We ran harmonic transition-state theory on RPBE//rev-vdW-DF2 on CH₃CH₂OH* dissociating into CH₂CH₂OH* and H* on Mo (110) precovered with 1.1 methylbenzene per square nanometre (lateral cell area: 1.75 nm²) (remark: any barrier to entering the layer is left out) and found that its log10 of the reaction probability per collision from the gas (300 °C, if the layer doesn't block it) is -11.6.